First-principles data

formula  symmetry  case  method  remark  result
a-SiO$_{2}$ terminated by OH at an areal density of 4.1 nm⁻²  -  band of the Si-O stretch of OH bonded to Si (mixed with the motion of the slab's own bonds; one mode per cell) at the reacting site before the step O-H* + O-SiCl3* → (O)2SiCl2* + HCl (earlier: SiCl4 binds at O-H and loses Cl as HCl), 1.5 nm² surface cell  r²SCAN+rVV10  such values missed their lab check in r2SCAN+rVV10; one small patch, and a learned potential made the glass  ν̃_harm 936 cm⁻¹; vibrational wavenumber in the harmonic approximation with hydrogen exchanged for deuterium 927 cm⁻¹
diamond cubic Si  Fd-3m  interstitial N, charge 0, Cs symmetry, local vibrational mode: the 2nd highest of 4  PBEsol at r²SCAN's lattice  -  harmonic vibrational frequency (64-site supercell, single k-point) 743 cm⁻¹